Task: estimate the r2SCAN result for interstitially incorporated Ti in amorphous Si3N4 (q = 0, ensemble mean over amorphous models, lowest-energy site in each) (remark: this method missed its lab check; a learned potential made the glass; the guest binds to a flaw of the glass in some cells).
Answer: distance from Ti to its nearest atom 1.96 Å